DFT results

Crystal  Functional  Remark  E_b of the adatom relative to the free atom (negative = bound) [eV]
O/θ-TaN(0001) (single adatom, clean Ta-terminated surface)  r²SCAN+rVV10  not checked against measurements; the program warned about an electronic state; the slab's magnetism may be an artefact  -8.570
a single Ru adatom on Ru(0001) with Pb in a quarter of its top layer  DFT-PBEsol  the same calculation in r2SCAN+rVV10 missed its lab check on metal adatoms; the adatom is metastable, as it's lower once it enters or rearranges the surface; the added element's arrangement is assumed  -5.960
lone Rh adatom on Rh(111) strained biaxially by +1.5%  RPBE  the same calculation in r2SCAN+rVV10 missed its lab check on metal adatoms; functionals disagree on its spin  -3.694
a single Cu adatom on Cu(111) with Pd in a quarter of its top layer  r²SCAN+rVV10  this method missed its lab check on metal adatoms; the added element's arrangement is assumed  -3.142
isolated Os adatom on single-layer MoS2  rev-vdW-DF2  the same calculation in r2SCAN+rVV10 missed its lab check on metal adatoms  -3.126
one Ru adatom on the Ta(110) surface biaxially compressed by 3%  DFT-PBEsol  the same calculation in r2SCAN+rVV10 missed its lab check on metal adatoms  -7.650
copper adatom on aluminum (111)  DFT-PBEsol  the same calculation in r2SCAN+rVV10 missed its lab check on metal adatoms  -3.149
a single Cu adatom on TiN(111), with a full layer of O in the places of the next N, and H on one O in three  r²SCAN+rVV10  this method missed its lab check on metal adatoms; the adatom is only metastable, as it can react with the surface; an idealized termination  -1.219
a single Ru adatom on Mo(110) with Zr in a quarter of its top layer  RPBE  the same calculation in r2SCAN+rVV10 missed its lab check on metal adatoms; the added element's arrangement is assumed  -5.862
single W adatom on a pseudomorphic Mo overlayer two atomic layers thick on W(110)  r²SCAN+rVV10  this method missed its lab check on metal adatoms; the added element's arrangement is assumed  -6.451
single Co self-adatom on Co(0001) under 1.5% biaxial compression  r²SCAN+rVV10  this method missed its lab check on metal adatoms  -3.956
rhodium adatom on iridium (100)  r²SCAN+rVV10  this method missed its lab check on metal adatoms  -5.592
ruthenium adatom on platinum (100)  r²SCAN+rVV10  this method missed its lab check on metal adatoms  -5.858
lone Ir adatom on H/Si(111) with every first-layer Si atom bearing one H  HSE06+D3(BJ)//r²SCAN+rVV10  the same calculation in r2SCAN+rVV10 missed its lab check on metal adatoms; it lies within the top layers, so is no ordinary adatom; may depend on the cell and k-mesh  -5.235